Simulation summary

Task: estimate the DFT-PBEsol result for Ir4Fe [No. 12].
Answer: shortest Fe–neighbor distance in the first coordination shell 2.661 Å and distance from iron to the furthest atom in its first coordination sphere 2.674 Å

Q: What does DFT-PBEsol give for Co3FeB4 [No. 6]?
A: The shortest Fe–neighbor distance in the first coordination shell is 2.078 Å and the distance from iron to the furthest atom in its first coordination sphere is 2.118 Å.